Calculated properties

the gas-phase protolysis GeHF3 + HF → GeF4 + H2 was studied in ωB97X-D3(BJ), where its length of the reacting Ge–H bond in the first reactant equals 1.52 angstrom, its Mayer bond order of the reacting Ge-H bond in the first reactant equals 0.94, its q_Hirshfeld(Ge) in the first reactant equals 0.66 e, its internuclear distance of the reacting H–F bond in the second reactant equals 0.93 angstrom and its MBO of the reacting H–F bond in reactant 2 equals 0.97.

the transition state in the aqueous cleavage of the Ge-H bond of GeH3-H by water (helped by H3PO4) (3 further explicit waters, etchant at 1 mol/L, direct path with no adduct; at this point: Ge-O forms, Ge-H breaks and 2 H transfers) was studied in B3LYP-D4/C-PCM, where its interatomic distance r(Ge-H) for the bond to the departing group equals 1.841 angstrom, its modulus of the imaginary frequency ω_i equals 478 cm-1, its forming Ge–O bond distance equals 2.217 angstrom and its forming bond–leaving group bond angle equals 174 deg.